Formula; Symmetry; Method; Result
NH4InBr4; I41/a; r2SCAN+rVV10; "hole mass (in the ab plane) 3.5 m_e; hole mass (along c) 45 m_e"
Am2 In1 O7 Sb1; No. 74; r²SCAN; "hole mass (along b) 1.2 m_e; hole mass (along c) 5.3 m_e; hole mass (along a) 10 m_e"
As4 Be1 Cd1 Sn2; No. 121; r2SCAN+rVV10; "hole mass (in the ab plane) 0.41 m_e; hole mass (along c) 0.37 m_e"
Ca1 Cl6 Fe1 Na2; No. 1; r2SCAN+U; hole mass (along [101]) 7.1 m_e
Hf3 Li14 O14 Rb2; No. 71; r²SCAN; "hole mass (along a) 1.2 m_e; hole mass (along b) 8.0 m_e; hole mass (along c) 17 m_e"
Ba3ErRu2O9; P63/mmc; r²SCAN; hole mass (in the ab plane) 2.9 m_e
CoPO4; C2221; r2SCAN+U; "hole mass (along a) 2.7 m_e; hole mass (along c) 3.1 m_e; hole mass (along b) 4.5 m_e"
B1 Ba1 Bi1 Se4; No. 11; r2SCAN+rVV10; "hole mass (along b) 0.37 m_e; hole mass (at 5° from the normal to the ab plane) 1.6 m_e; hole mass (at 5° from a) 2.1 m_e"
Rb4AgAuAs2; C2/m; r2SCAN+rVV10; "hole mass (along a) 1.9 m_e; hole mass (along b) 3.6 m_e; hole mass (along c) 5.0 m_e"
Ca1 O13 P3 V3; No. 4; r2SCAN+U; hole mass (along b) 2.1 m_e
Y₂Zr₂O₇ (yttrium zirconate); No. 4; r²SCAN; "hole mass (at 3° from the normal to the bc plane) 21 m_e; hole mass (along b) 23 m_e; hole mass (at 3° from c) 44 m_e"
C₁₅H₉BrClN₂O₃Re; No. 2; r2SCAN+rVV10; "hole mass (at 7° from [10−1]) 17 m_e; hole mass (at 13° from [1−11]) 40 m_e"
Ca3SnS4; P4/mmm; r²SCAN; "hole mass (in the ab plane) 0.079 m_e; hole mass (along c) 36 m_e"
Ca2 Cu1 O8 Rh3; No. 8; r²SCAN; "hole mass (at 8° from a) 2.5 m_e; hole mass (along b) 5.2 m_e; hole mass (at 8° from the normal to the ab plane) 11 m_e"
LaAuO3; Pbcm; r²SCAN; "hole mass (along b) 1.1 m_e; hole mass (along c) 1.5 m_e; hole mass (along a) 19 m_e"
N4 Np1 Tm2; No. 55; r²SCAN; "hole mass (along b) 3.9 m_e; hole mass (along a) 4.3 m_e"
Rb3TbSb2Te6; C2/m; r2SCAN+rVV10; "hole mass (along a) 0.43 m_e; hole mass (along b) 0.45 m_e; hole mass (normal to the ab plane) 42 m_e"
Se8 Ti1 Zr3; No. 166; r2SCAN+rVV10; "hole mass (in the ab plane) 0.21 m_e; hole mass (along c) 2.9 m_e"
RbZnCrCl6; P312; r2SCAN+U+rVV10; "hole mass (in the ab plane) 11 m_e; hole mass (along c) 14 m_e"
Ca1 Cl6 Co1 Na2; No. 146; r2SCAN+U; "hole mass (in the ab plane) 6.4 m_e; hole mass (along c) 5.6 m_e"
C₁₆H₁₆N₄O₄; No. 2; r2SCAN+rVV10; "hole mass (at 13° from [11−1]) 3.6 m_e; hole mass (at 17° from [101]) 4.8 m_e; hole mass (at 19° from [1−1−1]) 26 m_e"
Cr2 Hf1 Mg1 S6; No. 146; r²SCAN; "hole mass (in the ab plane) 4.6 m_e; hole mass (along c) 1.5 m_e"
Mg2 O7 Te2; No. 8; r²SCAN; "hole mass (along a) 0.91 m_e; hole mass (along b) 5.1 m_e; hole mass (normal to the ab plane) 11 m_e"
Mg2 O8 Os1 Pu1; No. 65; r²SCAN; "hole mass (along c) 1.3 m_e; hole mass (along b) 7.9 m_e; hole mass (along a) 8.5 m_e"